First-principles data

Task: estimate the DFT (r2SCAN) result for Co substituting for Pt in Sr5PtAg2 (P-1) (1 in 4).
Answer: substitution energy 3.95 eV